First-principles data

PBEsol run on Nb4Mo5 (P-3m1, no. 164), neutral Mo vacancy (next to 1 Mo and 7 Nb), supercell of 36 atoms, under niobium-rich conditions finished: E_form = 3.04 eV
BLYP run on TiWMn4 (F-43m, no. 216), Ti-site Mg, 1 in every 4 substituted finished: DOS near E_F (about ±0.4 eV) = 1.370 states/eV per atom